Simulation summary

| formula | space group | theory | result |
|---|---|---|---|
| HfTeS | C2/m | r2SCAN+rVV10 | elastic stiffness C46 0.1 GPa |
| Y3Sn4 | Cmcm | r2SCAN | elastic stiffness C44 37.5 GPa; elastic stiffness C55 53.5 GPa; elastic stiffness C66 42.9 GPa |
| Ba2Cu3As4 | Ibam | r2SCAN | elastic stiffness C44 32.1 GPa; elastic stiffness C55 43.9 GPa |
| AlCrTe4 | P2/m | r2SCAN+rVV10 | elastic stiffness C44 21.4 GPa; elastic stiffness C55 4.6 GPa; elastic stiffness C66 2.4 GPa; elastic stiffness C15 0.2 GPa; elastic stiffness C25 0.8 GPa; elastic stiffness C35 -10.2 GPa |
| Zn4B2S6O25 | P-3 | r2SCAN | elastic stiffness C11 124 GPa; elastic stiffness C12 19.9 GPa; elastic stiffness C13 47.8 GPa; elastic stiffness C33 126 GPa; elastic stiffness C44 29.7 GPa; elastic stiffness C14 1.2 GPa |
| As2SeS2 | R-3m | r2SCAN+rVV10 | elastic stiffness C11 121 GPa; elastic stiffness C12 38.3 GPa; elastic stiffness C13 17.5 GPa; elastic stiffness C33 39.9 GPa; elastic stiffness C44 17.4 GPa; elastic stiffness C14 -6.9 GPa |
| RbAu(IO3)4 | C2 | r2SCAN | elastic stiffness C46 -1.4 GPa |
| C15H15Cl5Cu5N3S3 | Cm | r2SCAN+rVV10 | elastic stiffness C44 13.6 GPa; elastic stiffness C55 12.6 GPa; elastic stiffness C66 11.8 GPa; elastic stiffness C15 -11.2 GPa; elastic stiffness C25 -10.6 GPa; elastic stiffness C35 -6.0 GPa |
| NbWMo4 | C2/m | r2SCAN | elastic stiffness C44 98.7 GPa; elastic stiffness C55 121 GPa; elastic stiffness C66 99.7 GPa; elastic stiffness C15 27.3 GPa; elastic stiffness C25 -0.6 GPa; elastic stiffness C35 -26.1 GPa |
| SrCuBi | P63/mmc | r2SCAN+rVV10 | elastic stiffness C11 118 GPa; elastic stiffness C12 37.8 GPa; elastic stiffness C13 22.5 GPa; elastic stiffness C33 63.5 GPa; elastic stiffness C44 29.9 GPa |
| NaLi3CoTeO6 | C2 | r2SCAN+U | elastic stiffness C11 206 GPa; elastic stiffness C12 68.7 GPa; elastic stiffness C13 35.8 GPa; elastic stiffness C22 200 GPa; elastic stiffness C23 28.2 GPa; elastic stiffness C33 182 GPa |
| Zr2MoNi | P4/mmm | r2SCAN | elastic stiffness C11 234 GPa; elastic stiffness C12 125 GPa; elastic stiffness C13 92.9 GPa; elastic stiffness C33 230 GPa; elastic stiffness C44 34.1 GPa; elastic stiffness C66 31.9 GPa |
| PdSi64 | P-43m | r2SCAN | elastic stiffness C11 165 GPa; elastic stiffness C12 63.1 GPa; elastic stiffness C44 73.5 GPa |
| Y2ScGaN | P4/mmm | r2SCAN | elastic stiffness C11 213 GPa; elastic stiffness C12 33.2 GPa; elastic stiffness C13 52.0 GPa; elastic stiffness C33 207 GPa; elastic stiffness C44 76.8 GPa; elastic stiffness C66 60.3 GPa |
| wadeite (K2ZrSi3O9) | - | r2SCAN | elastic stiffness C11 122 GPa; elastic stiffness C12 23.8 GPa; elastic stiffness C13 44.1 GPa; elastic stiffness C33 164 GPa; elastic stiffness C44 31.6 GPa |
| La3Cu3As4 | I-43d | r2SCAN | elastic stiffness C11 152 GPa; elastic stiffness C12 48.7 GPa; elastic stiffness C44 43.8 GPa |
| BaSb3 | C2/m | r2SCAN+rVV10 | elastic stiffness C11 55.7 GPa; elastic stiffness C12 21.5 GPa; elastic stiffness C13 22.1 GPa; elastic stiffness C22 61.5 GPa; elastic stiffness C23 13.4 GPa; elastic stiffness C33 60.4 GPa |
| BaCu5AuP2 | P4/mmm | r2SCAN | elastic stiffness C11 153 GPa; elastic stiffness C12 13.2 GPa; elastic stiffness C13 69.2 GPa; elastic stiffness C33 108 GPa; elastic stiffness C44 37.0 GPa; elastic stiffness C66 9.5 GPa |
| KTl(HF2)2 | I422 | r2SCAN | elastic stiffness C11 46.3 GPa; elastic stiffness C12 27.4 GPa; elastic stiffness C13 21.8 GPa; elastic stiffness C33 52.5 GPa; elastic stiffness C44 6.6 GPa; elastic stiffness C66 17.7 GPa |
| FePd2Au3 | P-1 | r2SCAN | elastic stiffness C24 2.2 GPa; elastic stiffness C25 2.6 GPa; elastic stiffness C26 -23.3 GPa; elastic stiffness C34 -11.3 GPa; elastic stiffness C35 -18.7 GPa; elastic stiffness C36 3.0 GPa |
| PdRuF6 | R-3 | r2SCAN | elastic stiffness C11 58.2 GPa; elastic stiffness C12 13.8 GPa; elastic stiffness C13 33.4 GPa; elastic stiffness C33 74.1 GPa; elastic stiffness C44 38.0 GPa; elastic stiffness C14 -17.2 GPa |
| Zr4Rh3Ge | Pm | r2SCAN | elastic stiffness C11 217 GPa; elastic stiffness C12 136 GPa; elastic stiffness C13 122 GPa; elastic stiffness C22 214 GPa; elastic stiffness C23 146 GPa; elastic stiffness C33 166 GPa |
| AgBiGe2S6 | C2/c | r2SCAN | elastic stiffness C44 15.2 GPa; elastic stiffness C55 10.9 GPa; elastic stiffness C66 19.0 GPa; elastic stiffness C15 6.3 GPa; elastic stiffness C25 1.7 GPa; elastic stiffness C35 5.1 GPa |
| Pd2PtZn3 | P4/mmm | r2SCAN | elastic stiffness C11 278 GPa; elastic stiffness C12 101 GPa; elastic stiffness C13 147 GPa; elastic stiffness C33 206 GPa; elastic stiffness C44 87.6 GPa; elastic stiffness C66 60.3 GPa |